Calculated properties

According to r²SCAN+rVV10 shifted to the HSE06 gap, monoclinic CaTb2Te4 (space group P2/m) has a 589 nm refractive index for polarization 30° off the c-axis of 3.05, a n (E ∥ b, λ = 589 nm) of 3.30 and a RI at 589 nm (vibration direction 12° from a) of 3.47.

At the DFT (r2SCAN) level, hexagonal SrY4Si3O13 (space group P63) shows a m_e* of 3.00 mₑ.